Simulation summary

crystal & system & theory & remark & ΔE$_{uptake}$ of the ligand [eV] \\
\hline
(01-12) GaF$_{3}$ with one additional GaF$_{3}$ unit & reaction Ga(OCH3)2* + F* + CH3OH(g) → Ga(OCH3)3* + HF(g) at the added Ga atom (originally bonded to 6 F), A = 2.01 nm² per surface cell & r²SCAN+rVV10 & not checked against measurements & -0.11 \\
clean α-Al$_{2}$O$_{3}$(0001) & reaction AlCl3* + PEt3(g) → AlCl3(PEt3)* at a top Al atom (originally bonded to 3 O), A = 1.37 nm² per surface cell & rev-vdW-DF2//r²SCAN+rVV10 & not checked against measurements; a state may be metastable & 0.98 \\
amorphous ZrF4 & reaction Zr* + PMe3(g) → Zr(PMe3)* at a top Zr atom (originally bonded to 6 F), 1.39 nm² cell & RPBE//r²SCAN+rVV10 & not checked against measurements; one site of one small amorphous model & -0.43 \\
5-fold site of α-AlF$_{3}$(01-12) & reaction Al(OiPr)* + F* + iPrOH(g) → Al(OiPr)2* + HF(g) at a top Al atom (originally bonded to 5 F), A = 1.92 nm² per surface cell & r²SCAN+rVV10 & not checked against measurements; a state may be metastable & 1.02 \\